Simulation summary

Co grain-boundary diffusion in the (10-12)[1-210] symmetric tilt GB of HCP Ru was studied in r2SCAN meta-GGA (remark: this method missed its lab check; may depend on the cell's width), where its E_m^[10-1-1] (Co interstitial/interstitialcy) equals 2.48 eV.